Simulation summary

compound & space group & system & method & remark & energy of substitution [eV] \\
\hline
CHfN$_2$Ti$_2$ & P3m1 & Nb substituting for Hf, sublattice concentration 1/4 & vdW-DF2 & doubtful: it includes the strain energy of another functional's geometry & 1.08 \\
α-PbO2-type GeO$_2$ & - & N substituting for O, sublattice concentration 1/16 & DFT (r2SCAN) & - & 4.21 \\
InGaSe$_2$ (indium gallium selenide) & - & Hg substituting for In in a sheet, sublattice concentration 1/8 & r2SCAN+rVV10 & doubtful: it includes the strain energy of another functional's geometry & 1.47 \\
intermetallic RuCuAl$_4$ & I422 & Ni substituting for Cu, sublattice concentration 1/4 & TPSS & doubtful: it includes the strain energy of another functional's geometry & -0.79 \\
Sc$_2$InAlN$_4$ (scandium indium aluminum nitride) & Pmm2 & Cd substituting for Al, sublattice concentration 1/4 & DFT-PBEsol & - & 3.93 \\
GaIn$_3$SSe$_3$ & P3m1 & Zn substituting for Ga, sublattice concentration 1/4 & DFT (LDA) & doubtful: it includes the strain energy of another functional's geometry & 0.42 \\
paraelectric SbSI & Pnma & Sn substituting for Sb, 1 in 8 & rev-vdW-DF2 & - & 0.26 \\
AlClH$_6$O$_4$ & C2/c & Se substituting for Cl, sublattice concentration 1/4 & MACE-MPA-0 (machine-learned potential) & - & 2.94 \\
Y$_3$Sc$_4$N$_7$ (yttrium scandium nitride) & R3m & Sr substituting for Y (site 3 of 3), sublattice concentration 1/9 & DFT-PBE & doubtful: it includes the strain energy of another functional's geometry & 3.73 \\
Nb3Al5 & Pmmm & Ga substituting for Al (site 1 of 4), 1 in 20 & DFT-PBEsol & - & 0.08 \\
Cu$_2$HgBr$_4$ (copper mercury bromide) & I-42m & Bi substituting for Hg, sublattice concentration 1/5 & DFT-PBEsol & - & 0.76 \\
InGa$_4$Sb$_5$ (indium gallium antimonide) & Cm & Hg substituting for Ga (site 3 of 4), sublattice concentration 1/12 & DFT-PBEsol & doubtful & 0.56 \\
Cd$_2$SSe & P4/mmm & I substituting for S, sublattice concentration 1/8 & DFT (LDA) & doubtful: it includes the strain energy of another functional's geometry & 0.01 \\
GeSe2 & - & Zr substituting for Ge in a sheet, 1 in 12 & DFT-PBE & - & -3.05 \\
W$_2$MoN$_3$ (tungsten molybdenum nitride) & P-6m2 & Sb substituting for W, sublattice concentration 1/8 & DFT-PBEsol & - & 0.79 \\
intermetallic Th$_5$Bi$_3$ & P6$_3$/mcm & Sr substituting for Th (8-fold site), sublattice concentration 1/20 & DFT (r2SCAN) & - & 0.15 \\
intermetallic Au$_2$AgSn & P-6m2 & Pb substituting for Sn, sublattice concentration 1/8 & DFT (LDA) & - & 0.33 \\
intermetallic AgSn$_2$ & Fm-3m & Ga substituting for Sn, sublattice concentration 1/16 & DFT (r2SCAN) & - & 0.06 \\
CNb$_2$Sn MAX phase & - & P substituting for C, sublattice concentration 1/8 & DFT-PBEsol & doubtful & 0.63 \\
Mg$_3$S$_5$SeZn$_3$ & P3m1 & Ga substituting for Zn (site 1 of 3), sublattice concentration 1/12 & r2SCAN+rVV10 & doubtful: it includes the strain energy of another functional's geometry & 1.67 \\
C$_4$NbSi$_3$ & P3m1 & Ta substituting for Nb, sublattice concentration 1/4 & r2SCAN+rVV10 & doubtful: it includes the strain energy of another functional's geometry & -0.42 \\
B$_4$GeLi & Pmmm & Zn substituting for Li, sublattice concentration 1/4 & DFT-PBE & - & 1.13 \\
intermetallic ThGa$_2$ & P6/mmm & Y substituting for Th, sublattice concentration 1/8 & MACE-MPA-0 (machine-learned potential) & - & -0.01 \\
TiNb$_2$TaC$_4$ (titanium niobium tantalum carbide) & P2/m & W substituting for Ta, sublattice concentration 1/4 & AM05 & doubtful: it includes the strain energy of another functional's geometry & 1.54 \\